First-principles data

crystal  symmetry  functional  lowest zone-centre optic mode frequency (negative when imaginary) [1/cm]
tetragonal As$_4$MgZn$_5$  P$\bar{4}$2m  PET-OMAD-S (machine-learned potential)  -58.18